## Hf5BN4 (I4/m, tetragonal), pressurized to 6 GPa
AM05 results
density of states within about 0.2 eV of the Fermi level: 0.245 states/eV per atom

## Sc2ZrTiAu8 (I4/mmm, tetragonal)
AM05 results
density of states within about 0.4 eV of the Fermi level: 0.453 states/eV per atom
spin polarisation near the Fermi level: 10.83 %
largest spin moment on one atom: 0.375 μB

## Sr2Ir2AlSi (P4mm, tetragonal)
MACE-MPA-0 (machine-learned potential) results
volume: 24.2 Å³/atom

## CaBi2S3O (Cm, monoclinic)
HSE results
remark: without LO-TO splitting
top optical phonon: 403 cm-1

## Zr2Ni2Sn (Cmmm), +1.5% biaxial strain in the (010) plane, other dimensions held
PBEsol+DMFT results
largest lasting moment of a d shell in the paramagnet: 0.043 μB
largest instantaneous moment of a d shell: 1.040 μB
mass enhancement of the quasiparticles: 1.099

## CaSiTeO6 (P-6c2, hexagonal), uniaxial strain ∥ [0001]: +1.5%
HSE results
calculated band gap: 5.40 eV

## Ta2Co3Al (Cmmm, orthorhombic)
r²SCAN results
lowest optical phonon at the zone centre (negative if imaginary): 47.92 cm⁻¹

## ScSb3Se4TeS (Pm)
r2SCAN+D3(BJ)-ATM results
volume: 27.2 Å³/atom

## Zr3In (P63/mmc, hexagonal)
r²SCAN results
remark: without LO-TO splitting
top optical phonon: 204 cm-1

## Hg2Zn2STe3 (Pm, monoclinic)
r²SCAN results
energy of formation: -0.36 eV/atom

## NaAg2AuS2 (C2/m, monoclinic)
SevenNet-l3i5 (machine-learned potential) results
highest zone-centre vibration of the computed cell: 339.0 cm⁻¹

## BaSn3O4 (P-62c, hexagonal)
AK13 results
mean electron mass: 0.63 m_e